{"compound": "Sc3V2Si3", "space_group": "P63/mcm", "system": "(10-10) surface", "method": "DFT-r2SCAN", "specific surface energy [J/m^2]": 1.74}
{"compound": "AgF48Hf8Zn7", "space_group": "#2", "method": "PBE0", "remark": "the magnetic order is undecided", "maximum local moment m_max [Bohr magnetons]": 0.70, "magnetization [T]": 0.01}
{"compound": "Ag2S3Si", "space_group": "#14", "method": "DFT-r2SCAN", "atomic volume [Å³/atom]": 21.5}
{"compound": "Bi2OSe2", "space_group": "#129", "method": "G0W0 with the Wannier-Mott model (from r2SCAN)", "remark": "with the binding by the Wannier-Mott model", "calculated E_g^opt (G0W0+BSE) [eV]": 1.22, "lowest direct excitonic transition energy from G₀W₀ and the Bethe–Salpeter equation [eV]": 1.24}